crystal, space group, system, functional, remark, result
monoclinic Li2FeO3, C2/c, -, r²SCAN+U, -, density 3.92 g/cm³; energy above competing phases 8 meV/atom
triclinic Bi2FePdO6, P-1, -, r²SCAN+U+rVV10, -, formation energy -1.21 eV per atom
Na2CoAlO4, Pc, (230) surface, r2SCAN, may be polar, surface energy 0.93 J/m²
orthorhombic CuCd2AuS4, Cmmm, -, r2SCAN, -, formation energy -0.41 eV per atom